DFT results

crystal & space group & case & method & result \\
\hline
W5Si3 & I4/mcm & at 3 GPa & optB86b-vdW & D(E) averaged from about 0.4 eV below to about 0.4 eV above E$_F$ 0.567 states/eV per atom \\
Sr2Ag2ZrSe4S & Cm & - & HSE & computed E$_{gap}$ 1.0 eV \\
ordered Ga$_{1.5}$Al$_{1.5}$P$_2$N & P3m1 & -1.2% (11$\bar{2}$0) biaxial strain & PET-OMat-S+D3(BJ) (machine-learned potential) & E(ε) − E(0) 3.265 meV/atom; direction-averaged in-plane stress σ$_{ip}$ (positive for tension) -2.649 GPa \\
PbMg$_2$O$_3$ & Immm & - & HSE & electron band mass 0.30 m0 \\
SrCaCuN & Cmcm & - & r²SCAN & density 3.988 g/cm^3; ⟨d$_{NN}$⟩ 2.489 Å; unit-cell parameter a 3.744 Å; cell length b 19.34 Å; c-axis length 4.723 Å; mean Cu-site bond distance (CN = 2) 2.539 Å \\
Zn$_2$V$_3$MnO$_8$ & R$\bar{3}$m & +0.75% (0001) biaxial strain & BEEF-vdW & net magnetic moment μ 0.7 μ_B/atom \\
Cd2BiPSe6 & Cmc21 & - & B3LYP & computed direct gap E$_g$,dir 1.900 eV \\
Lu$_2$HfN$_2$S$_2$ & I4/mmm & with the lattice vectors of Ce$_2$HfN$_2$S$_2$ & GGA-PBEsol & ⟨d$_{NN}$⟩ 2.384 Å; mean Lu-site bond distance (CN = 14) 3.036 Å \\